Crystal	Symmetry	System	Functional	Volume per atom [A^3/atom]
ordered Pb2Cd0.5Hg0.5S2Se	P1, no. 1	-	DFT (LDA)	24.6
Ba2 In1 O6 P1	Fm-3m, no. 225	(001) biaxial strain, ε = +1.5%	DFT-r2SCAN	12.6
O6 Pb1 Pd1 Pt2	Cmmm, no. 65	-	DFT-r2SCAN	12.5
YAuS2	R-3m	-	MACE-MPA-0 (machine-learned potential)	27.0
Cs1 Pd1 S2 Tl1	Cm, no. 8	-	DFT-PBEsol	26.4
ordered Ga2Te1.5Se1.5	P1, no. 1	6 GPa	CHGNet 0.3.0+D3(BJ) (machine-learned potential)	23.5
SiGe3	R3m	-3% biaxial strain in the (0001) plane	rev-vdW-DF2	21.9
Li2TaNbO6	Amm2	+0.5% biaxial strain in the (001) plane	revTPSS	14.4